First-principles data

Task: estimate the r2SCAN+rVV10 result for Cu(001)/berlinite-type AlPO4(10−12).
Answer: spacing 1.78 Å

Task: estimate the r2SCAN+rVV10 result for Bi(0001)/β-YF3-type YF3(010).
Answer: spacing 2.86 Å

Task: estimate the r2SCAN+rVV10 result for TiN(110)/1L-SnS (remark: the sheet didn't stay whole).
Answer: spacing 1.991 Å

Q: What does r2SCAN+rVV10 give for Pb(001) on LiF(001) (rock salt structure)?
A: The spacing is 3.31 Å.

Task: estimate the r2SCAN+rVV10 result for Pb(001)/rhombohedral oxyfluoride-type YOF(0001).
Answer: spacing 3.02 Å

Q: What does r2SCAN+rVV10 give for Re(0001)/K-terminated cubic perovskite-type KMgF3(001)?
A: The spacing is 3.19 Å.

Q: What does r2SCAN+rVV10 give for CuZn(110)/rock salt-type KBr(001)?
A: The spacing is 3.22 Å.

Task: estimate the r2SCAN+rVV10 result for Sb(0001)/fluorite-type CaF2(111).
Answer: spacing 2.98 Å

Task: estimate the r2SCAN+rVV10 result for Bi(0001)/SrO-terminated cubic perovskite-type SrTiO3(001).
Answer: spacing 3.25 Å

Task: estimate the r2SCAN+rVV10 result for Cu(001) on BaO-ended BaTiO3(001) (cubic perovskite structure).
Answer: spacing 3.16 Å

Task: estimate the r2SCAN+rVV10 result for CuPd(110)/SiO2(111) (α-cristobalite type).
Answer: spacing 2.59 Å

Task: estimate the r2SCAN+rVV10 result for Ru(0001)/SiO2(0001) (quartz type).
Answer: spacing 3.21 Å

Task: estimate the r2SCAN+rVV10 result for Co(0001)/berlinite-type AlPO4(10−12).
Answer: spacing 1.81 Å

Q: What does r2SCAN+rVV10 give for Bi(0001)/BN(110) (zinc blende type)?
A: The spacing is 3.19 Å.

Q: What does r2SCAN+rVV10 give for Rh(100)/1L-GeSe (remark: the sheet didn't stay whole)?
A: The spacing is 1.728 Å.

Task: estimate the r2SCAN+rVV10 result for Pb(111)/SiO2(0001) (quartz type).
Answer: spacing 3.40 Å

Task: estimate the r2SCAN+rVV10 result for Ga(010)/rock salt-type KBr(001).
Answer: spacing 3.34 Å

Q: What does r2SCAN+rVV10 give for W(110)/1L-SnS (remark: the sheet didn't stay whole)?
A: The spacing is 1.892 Å.

Task: estimate the r2SCAN+rVV10 result for Sc(0001)/1L-SnS (remark: the sheet didn't stay whole).
Answer: spacing 1.652 Å

Task: estimate the r2SCAN+rVV10 result for Sn(100)/spinel-type ZnAl2O4(001).
Answer: spacing 3.01 Å

Task: estimate the r2SCAN+rVV10 result for TiN(001)/rock salt-type LiCl(001).
Answer: spacing 2.90 Å

Task: estimate the r2SCAN+rVV10 result for Pb(001)/zabuyelite-type Li2CO3(001).
Answer: spacing 3.16 Å

Q: What does r2SCAN+rVV10 give for Pb(111) on YF3(010) (β-YF3 structure)?
A: The spacing is 2.91 Å.

Q: What does r2SCAN+rVV10 give for Co(0001)/γ-LiAlO2-type LiAlO2(100)?
A: The spacing is 1.99 Å.